First-principles data

Task: estimate the DFT-PBE result for ordered AlP0.2As0.8 in #160.
Answer: direction-averaged hole mass m_h (harmonic mean) 0.279 m0